Calculated properties

formula & symmetry & system & theory & remark & isotropic ¹⁷O HFCC [MHz] & anisotropic part b of the ¹⁷O hyperfine interaction (A∥ = a$_{iso}$ + 2b) [MHz] & ¹⁷O NQCC [MHz] & net spin within the atom's Voronoi cell [electrons] \\
\hline
monoclinic HfO$_2$ & P2$_1$/c & Fe incorporated on the Hf sublattice, charge +1, spin 5/2, about C1 symmetry, nucleus: O with 1 Fe at 1.87 Å and 2 Hf at 2.09 to 2.10 Å, 1.87 Å from the atom with the most spin & DD-PBE0 on HSE06 geometries & - & -3.05 & 3.71 & -5.63 & -0.005 \\
alpha-quartz O$_2$Si & P3$_2$21 & Ga incorporated on the Si sublattice, charge +1, spin 1, about C1 symmetry, nucleus: O with 1 Si at 1.61 Å and 1 Ga at 1.74 Å, 2.86 Å from the atom with the most spin & PBEsol on HSE06 geometries & HSE06, which gave the structure, may spread the hole too far & -2.76 & 7.08 & -4.60 & 0.177 \\